First-principles data

SrSiN2 (space group No. 64); r2SCAN meta-GGA; average electron effective mass: 0.70 m₀